formula  symmetry  functional  perceptual lightness L*  CIE 1976 a* coordinate  b*  C* value in CIELAB color space
FeNi5Cu2  I4/mmm, #139  r2SCAN  86  1  4  4
Ag3TeSe2  P21/m, #11  r²SCAN+rVV10  62  -3  -4  5
Y3Pd3Cu  Imm2, #44  r2SCAN  75  4  0.00  4
V2CoPt  P4/mmm, #123  r2SCAN  83  -1  1  1
TiVSb  I4/mmm, #139  r2SCAN  75  -1  8  8
MnSe2  Cmce  r²SCAN+rVV10  71  2  -3  4
LaAg6In6  Immm  r2SCAN  86  3  2  4
ScHfB4  P6/mmm, #191  r2SCAN  69  0.00  -8  8
Rh7Sn3B2  Cmmm, #65  r2SCAN  80  2  6  6
Y4Pd2In5  P2/m  r2SCAN  78  0.00  5  5
Pd7Bi2Te2  C2/m, #12  r2SCAN  77  0.00  4  4
LaYPd2As2  P-3m1, #164  r2SCAN  75  0.00  11  11
V2FePd  P4/mmm, #123  r2SCAN  82  1  -1  2
La8RuGa2  C2/m, #12  r2SCAN  83  0.00  -1  1
InSb2Se  Cm, #8  r²SCAN+rVV10  79  1  -3  3
SrIn3Ga  I4mm, #107  r2SCAN  83  -1  -3  4